ScP2S4I (space group P4/mmm), at 6 GPa by AM05 => volume 21.9 A^3/atom